Task: estimate the r2SCAN+rVV10 result for a gain peak (mostly the rock of CH3 bonded to C) in the infrared difference spectrum (after less before, reacting groups only, field normal to the surface, 20 cm-1 line width) of the step O-H* + Hf(OiPr)4 → O-Hf(OiPr)3* + iPrOH on hydroxylated (101) face of α-cristobalite SiO$_{2}$ with 4.9 OH nm⁻² present as single silanols (in-plane cell area of 1.6 nm²) (remark: not checked against measurements; the product may have lower forms).
Answer: increase in I$_{IR}$ per cell, reported as one line of the same peak amplitude 12 km/mol